Within r2SCAN+rVV10, the band of the Si-H stretch of SiH bonded to three Si (the higher in wavenumber of 2 such; 2 modes per cell) at the reacting site after the step Si-H* + Hf(NEtMe)4 → Si-Hf(NEtMe)3* + HNEtMe on Si(111), with one H on each top Si atom (1.2 nm² cell) (remark: the product may have lower forms) is found to have a mean length of the bonds involved in the stretch of 1.491 Å and a Cartesian harmonic force constant k coupling the two atoms along their bond of 16.0 eV/Å².
Within GGA-PBEsol, the band of the symmetric C-H stretch of CH3 bonded to N (2 modes per cell) at the reacting site after the step O-Hf(C5H5)(NMe2)2* → O-HfH(C5H5)(NMe2)* + MeN=CH2 (earlier: HfCp(NMe2)3 binds at O-H and loses NMe2 as HNMe2) on α-cristobalite SiO2(101) with 4.9 single silanols per nm² (1.6 nm² cell) (remark: the product may have lower forms) is found to have a mean length of the bonds involved in the stretch of 1.109 Å.
Within GGA-PBEsol, the band of the antisymmetric N-H stretch of weakly hydrogen-bonded NH2 bonded to Si (2 modes per cell) at the reacting site after the step N-H* + Si(nPr)Cl3 → N-Si(nPr)Cl2* + HCl on (0001)-oriented β-Si<sub>3</sub>N<sub>4</sub> with 6.0 NH<sub>2</sub> and 6.0 NH surface species per nm² (cell area 1.5 nm²) (remark: the product may have lower forms) is found to have a mean length of the bonds involved in the stretch of 1.023 Å.